* Si (Fd-3m), Ru on an interstitial site at the 90° Lomer dislocation, Burgers vector 1/2⟨110⟩, line along ⟨110⟩, glide plane (001), core structure: 5/7 ring, one defect per 15.4 Å of line: HSE06 on r2SCAN geometries (remark: the same calculation in r2SCAN missed its lab check; the crystal between the cell's cores is strongly sheared) binding energy to the dislocation (positive if they attract, charge 0) 0.41 eV, binding energy to the dislocation (positive if they attract, charge -1) 0.93 eV
* GaAs (F-43m), zinc interstitial at the Ga-core 90-degree Shockley partial, Burgers vector 1/6⟨112⟩, line along ⟨110⟩, glide plane (111), core structure: glide set, with the double-period reconstruction, one defect per 16.0 Å of line: HSE06 on r2SCAN geometries (remark: the same calculation in r2SCAN missed its lab check in Si; includes the potential of a charged line, which depends on the cell) binding energy to the dislocation (positive if they attract, charge +2) 1.46 eV
* InP (F-43m), In vacancy at the perfect screw dislocation, Burgers vector 1/2⟨110⟩, line along ⟨110⟩, core structure: glide set, reconstructed with a double period, one defect per 16.7 Å of line: HSE06 on r2SCAN geometries (remark: the same calculation in r2SCAN missed its lab check in Si; a neighbour fills the vacancy at the core or in the bulk) binding energy to the dislocation (positive if they attract, charge +1) 1.62 eV
* Mo (Im-3m), substitutional Fe on the Mo site at the 1/2⟨111⟩ screw dislocation, Burgers vector 1/2⟨111⟩, line along ⟨111⟩, one defect per 8.1 Å of line: DFT (PBEsol) (remark: the same calculation in r2SCAN missed its lab check in other metals) binding energy to the dislocation (positive if they attract) 0.48 eV
* Cu (Fm-3m), substitutional Re on the Cu site at the 1/2⟨110⟩ edge dislocation, Burgers vector 1/2⟨110⟩, line along ⟨112⟩, glide plane (111), one defect per 8.7 Å of line: RPBE on PBEsol geometries (remark: the same calculation in r2SCAN missed its lab check) binding energy to the dislocation (positive if they attract) 0.02 eV
* Ru (P63/mmc), Re on Ru's site at the basal ⟨a⟩ edge dislocation, Burgers vector 1/3⟨11-20⟩, line along ⟨1-100⟩, glide plane (0001), one defect per 9.3 Å of line: r2SCAN on PBEsol geometries (remark: this method missed its lab check in other metals) binding energy to the dislocation (positive if they attract) 0.14 eV
* SiC (P63mc), Ti on Si's site at the C core of the basal 90° Shockley partial, 4H polytype, Burgers vector 1/3⟨1-100⟩, line along ⟨11-20⟩, glide plane (0001), core structure: glide set, with the single-period reconstruction, one defect per 12.3 Å of line: DFT (r2SCAN) (remark: this method missed its lab check in Si) binding energy to the dislocation (positive if they attract, Fermi level 0.51 eV above the valence band) 1.10 eV, binding energy to the dislocation (positive if they attract, Fermi level 2.07 eV above the valence band) 1.42 eV
* Al (Fm-3m), Re on Al's site at the 1/2⟨110⟩ edge dislocation, Burgers vector 1/2⟨110⟩, line along ⟨112⟩, glide plane (111), one defect per 9.8 Å of line: r2SCAN on PBEsol geometries (remark: this method missed its lab check) binding energy to the dislocation (positive if they attract) 0.03 eV
* GaN (P63mc), F interstitial at an a-type TED, Burgers vector 1/3⟨11-20⟩, line along [0001], glide plane (1-100), core structure: 5/7 ring, one defect per 10.4 Å of line: HSE06 on r2SCAN geometries (remark: the same calculation in r2SCAN missed its lab check in Si) binding energy to the dislocation (positive if they attract, Fermi level 51% of the way up the gap, charge +1 at the core and -1 in the bulk) 4.31 eV
* Ir (Fm-3m), Ar solute substituting for Ir at the 60° dislocation with Burgers vector 1/2⟨110⟩, Burgers vector 1/2⟨110⟩, line along ⟨110⟩, glide plane (111), one defect per 8.1 Å of line: RPBE on PBEsol geometries (remark: the same calculation in r2SCAN missed its lab check in other metals) binding energy to the dislocation (positive if they attract) 2.20 eV
* Rh (Fm-3m), interstitial O at the 1/2⟨110⟩ edge dislocation, Burgers vector 1/2⟨110⟩, line along ⟨112⟩, glide plane (111), one defect per 9.3 Å of line: r2SCAN on PBEsol geometries (remark: this method missed its lab check in other metals) binding energy to the dislocation (positive if they attract) 1.37 eV
* AlN (P63mc), In_Al at an a-type edge threading dislocation, Burgers vector 1/3⟨11-20⟩, line along [0001], glide plane (1-100), core structure: 4 ring, one defect per 10.0 Å of line: dielectric-dependent r2SCAN hybrid on r2SCAN geometries (remark: the same calculation in r2SCAN missed its lab check in Si; the clean core has a lower form, which was corrected for) binding energy to the dislocation (positive if they attract, charge 0) 1.93 eV
* W (Im-3m), P on W's site at the 1/2⟨111⟩ 71° mixed dislocation, Burgers vector 1/2⟨111⟩, line along ⟨111⟩, glide plane (110), one defect per 8.2 Å of line: DFT (PBEsol) (remark: the same calculation in r2SCAN missed its lab check) binding energy to the dislocation (positive if they attract) 1.98 eV
* Ge (Fd-3m), interstitial F at the 30° Shockley partial, Burgers vector 1/6⟨112⟩, line along ⟨110⟩, glide plane (111), core structure: glide set, with its core atoms paired along the line, one defect per 16.1 Å of line: HSE06 on r2SCAN geometries (remark: the same calculation in r2SCAN missed its lab check in Si; an electronic state is unsure) binding energy to the dislocation (positive if they attract, charge -1) 0.74 eV
* Co (P63/mmc), V_Co at the 1/3⟨11-20⟩(0001) edge dislocation, Burgers vector 1/3⟨11-20⟩, line along ⟨1-100⟩, glide plane (0001), one defect per 8.7 Å of line: RPBE (remark: the same calculation in r2SCAN missed its lab check in other metals) binding energy to the dislocation (positive if they attract) 0.66 eV
* Ta (Im-3m), substitutional Ge on the Ta site at the 1/2⟨111⟩ screw dislocation, Burgers vector 1/2⟨111⟩, line along ⟨111⟩, one defect per 8.5 Å of line: DFT (PBEsol) (remark: the same calculation in r2SCAN missed its lab check) binding energy to the dislocation (positive if they attract) 0.44 eV